Simulation summary

Ba₂Y₂SbAs (Cmcm) by vdW-DF-C09 (remark: doubtful: it includes the strain energy of another functional's geometry) => excess enthalpy over a mechanical mixture of I4/mmm BaYAs and I4/mmm BaYSb 17.69 meV/atom
PtNi₃Al₆ (P3m1) by HISS => calculated Eg 0.00 eV
A15 V₃Pd (Pm3̄n), Ru substituting for vanadium, 1/24 substitution by PBEsol => density of electronic states g(E) within roughly 0.4 eV on either side of the Fermi level 1.296 states/eV per atom
Sr₃NiAl₃Ge₂ (P31m), neutral Ge vacancy, 27-atom supercell by PBEsol => density of electronic states g(E) within roughly 0.4 eV on either side of the Fermi level 0.441 states/eV per atom
Hf₃Zr₃GaBi₂ (P6̄2m) by LDA => ΔEf -0.44 eV per atom
Cu₄AlInS₆ (Cm) by r2SCAN => mean interatomic distance between aluminum and its 4 nearest neighbouring atoms 2.278 angstrom, mean interatomic distance between indium and its 4 nearest neighbouring atoms 2.468 angstrom
Zr₂Fe₃Ni (R3̄m), neutral Fe antisite on the Zr site, 24-atom cell, chemical potentials of the pure elements by PBEsol (remark: not the ground state) => E_f 0.99 eV
hafnium disulfide (HfS₂), isolated sheet by r2SCAN => unit-cell edge length a 3.639 angstrom, out-of-plane distance between the outermost atoms 2.859 angstrom
CaMgPt2Al (I-4m2), (100) surface, 8.2 Å film by PET-OMat-S (machine-learned potential) => γ_surf 0.96 J/m²
RbCsAu₄As₂ (F222) by r2SCAN+rVV10 => strong-absorption onset (α = 10 μm⁻¹) 1.303 eV, reflectivity R(λ = 589 nm) 42.55 %, extinction coefficient at 589 nm 2.192, index of refraction at 193 nm 1.408, extinction coefficient at 193 nm 1.093
MgZn3O4 (I4/mmm), (100) surface, 6.4 Å film by PBEsol => γ_surf 0.82 J/m²
SrCa₃Pd₄Cu₂Ge₆ (Cm) by rev-vdW-DF2 (remark: doubtful: it includes the strain energy of another functional's geometry) => ΔEf -0.56 eV per atom
RhPdNiAl (F-43m) by r2SCAN => density of electronic states g(E) within roughly 0.4 eV on either side of the Fermi level 0.820 states/eV per atom, near-EF spin polarization -68.96 %, largest on-site spin moment 0.845 Bohr magnetons
NiAl₂ (Immm) by vdW-DF-cx => density of electronic states g(E) within roughly 0.2 eV on either side of the Fermi level 0.272 states/eV per atom, mean magnitude of the group velocity on the Fermi surface 7.542 10⁵ m/s
HgZnC4N4Se4 (P1) by HSE06 => unit-cell edge length a 11.35 angstrom, lattice parameter c 5.365 angstrom
La₇Bi₃N₂ (I4/mmm), neutral Bi vacancy (12-fold site), 24-atom supercell by PBEsol => density of electronic states g(E) within roughly 0.4 eV on either side of the Fermi level 0.897 states/eV per atom
Te₂AsPS (C2/m) by r2SCAN+D3(BJ) => cell volume per atom 24.4 Å^3/atom
La₃Pd₃Ge(010) surface (Imm2), 6.5 Å thin film by r2SCAN+SOC (remark: doubtful: it includes the strain energy of another functional's geometry) => γ_surf 1.10 J/m²
InGa3AsSb3 (R3m), neutral Ga-on-In antisite, 32-atom cell, from the pure elements by HSE06 (remark: doubtful: it includes the strain energy of another functional's geometry) => E_f -0.25 eV
NiAs-type barium oxide, Lu substituting for Ba, 1/18 substitution by PBEsol => calculated largest gap near EF 2.459 eV, calculated highest occupied to lowest unoccupied eigenvalue gap 0.000 eV [lab value: undoped BaO (Fm-3m): band gap = 4.2 eV (single crystal)]
Be4CdTe5 (I-4m2), (100) surface, 8.1 Å film by HSE06 => γ_surf 0.35 J/m²
Ba₂Sr₄Te₅S (P1̄) by r2SCAN => bulk modulus B 35 GPa
Fe₅CoNi₄ (P4/mmm), Li substituting for Ni (site 2 of 2), 12.5% Li doping by PBEsol => density of electronic states g(E) within roughly 0.4 eV on either side of the Fermi level 1.008 states/eV per atom, near-EF spin polarization -25.20 %, net magnetic moment of the simulation cell (spin only) 32.32 Bohr magnetons, largest on-site spin moment 2.581 Bohr magnetons
YPdNiIn (F-43m), (110) surface, 4.6 Å film by HSE06 (remark: doubtful: it includes the strain energy of another functional's geometry) => γ_surf 0.96 J/m²